Computed values

La4Al4SeS (C2/m) / HSE06 / density of states within about 0.2 eV of the Fermi energy 0.313 states/eV per atom
AgCr4NiTe8 (F-43m) / OFR2 (remark: doubtful: it includes the strain energy of another functional's geometry) / ΔEf -0.3 eV atom⁻¹